Calculated properties

[r2SCAN+rVV10] cesium holmium erbium selenide Cs₄Ho₃ErSe₈ [R3̄m]: ΔHf = -2.04 eV atom⁻¹
[r2SCAN] ScTiIrGa [P4mm]: density of states at the Fermi level = 0.73 per eV per atom
[r2SCAN] FeAgZn₂ intermetallic [P4/mmm]: G-modulus = 32.7 GPa, Young's modulus (Y) = 89.8 GPa, negative ratio of transverse to axial strain = 0.37, mass density = 8.66 g/cc, hydrostatic bulk modulus = 117 GPa, elastic anisotropy (universal index) = 7.4
[r2SCAN] YIn₂Al intermetallic [P4/mmm]: mean atoms-in-molecules (AIM) basin volume for Y = 16.6 Å^3, mean atoms-in-molecules (AIM) basin volume for In = 26.1 Å^3, mean atoms-in-molecules (AIM) basin volume for Al = 22.1 Å^3
[r2SCAN+rVV10] Ca4BiAsBr2 [P2/m]: average Bader charge of Ca = 1.45 e, average Bader charge of Bi = -1.92 e, average Bader charge of As = -2.04 e, average Bader charge of Br = -0.91 e
[r2SCAN] barium aluminum protactinium oxide BaAlPaO₅ [C2/c]: electron effective mass in a direction tilted 6 degrees from the c axis = 18 m₀, conduction-band effective mass 6° off the bc-plane normal = 32 m₀
[r2SCAN] CaNi2Si [P63/mmc]: reflectance at 450 nm = 51 %, reflectance at 550 nm = 43 %, reflectance at 633 nm = 51 %, reflectance at 650 nm = 53 %
[r2SCAN+rVV10] YInGeS₄ [P2₁]: K0 = 28 GPa
[r2SCAN+rVV10] Nb(AsF6)F4 [P-1]: ΔHf = -2.81 eV atom⁻¹
[r2SCAN] TiPd3Pt4 [I4/mmm]: K0 = 227 GPa
[r2SCAN] vanadium molybdenum germanide V₅MoGe₂ [P4̄m2]: density of states at the Fermi level = 1.13 per eV per atom
[r2SCAN] Co4NiIn5 [P4/mmm]: average Bader charge of Co = -0.29 e, average Bader charge of Ni = -0.36 e, average Bader charge of In = 0.30 e
[r2SCAN+U] K₂MnSi₃O₈ [P1]: hole effective density of states (Nv) at room temperature = 4.2e+20 cm⁻³, energy separation to the next valence band of the same spin = 0.49 eV, separation of the valence-band edges of the two spin channels = 1.83 eV
[r2SCAN+rVV10] cesium samarium cadmium selenide CsSmCdSe₃ [Cmcm]: electric field gradient (EFG) Vzz at cesium nuclei = 4.37 ×10²¹ V/m², cesium electric field gradient (EFG) asymmetry parameter = 0.19, absolute value of the nuclear quadrupole coupling constant of cesium = 0.363 MHz, maximum cesium nuclear quadrupole resonance (NQR) frequency = 0.077 MHz, electric field gradient (EFG) Vzz at cadmium nuclei = -7.21 ×10²¹ V/m², cadmium electric field gradient (EFG) asymmetry parameter = 0.06
[HSE06] Na6MnSe4 [P63mc]: calculated Eg^dir = 2.62 eV
[r2SCAN] HfFe₄Zn intermetallic [F4̄3m]: reflectance trough wavelength = 620 nm, reflectance at the dip = 53 %
[r2SCAN] calcium yttrium scandium sulfide CaY₂ScS₄ [P2/m]: L* (CIELAB colour) = 79, a* coordinate in CIELAB color space = 0.00, b* = 77, C* value in CIELAB color space = 77
[r2SCAN] CuAl intermetallic [Pnma]: Cu 3d PDOS at EF (states/eV/Cu atom) = 0.058, Al 3p PDOS at EF (states/eV/Al atom) = 0.20
[r2SCAN + SOC] MgCdTeSe [Cc]: spin-orbit splitting energy Δ0 of the valence band = 0.62 eV, valence-band spin splitting = 0.00 meV, valence-band spin-splitting coefficient α = 0.11 eV Å, spin splitting of the conduction band = 0.00 meV, spin-splitting parameter α of the conduction band = 0.13 eV Å
[r2SCAN+rVV10] Sc₃HfBi₄ intermetallic [Cmmm]: mean imaginary dielectric constant ε₂ due to interband transitions at wavelengths of 800 to 2500 nm = 12
[r2SCAN] W3MoFe8 [P3m1]: average Bader charge of W = 0.21 e, average Bader charge of Mo = 0.37 e, average Bader charge of Fe = -0.12 e
[r2SCAN] TiPSe [Immm]: elastic modulus c44 = 87.4 GPa, elastic modulus c55 = 106 GPa, elastic modulus c66 = 73.4 GPa
[r2SCAN] Cr4CoIr3 [I4/mmm]: ΔHf = -0.12 eV atom⁻¹
[r2SCAN] Ti₂FeNi intermetallic [P4/mmm]: 3d orbital population per Ti atom (occupied states) = 2.9, occupied Ti 3d band centre relative to EF = -2.26 eV, 3d orbital population per Fe atom (occupied states) = 6.9, occupied Fe 3d band centre relative to EF = -2.04 eV, 3d orbital population per Ni atom (occupied states) = 8.8, occupied Ni 3d band centre relative to EF = -2.59 eV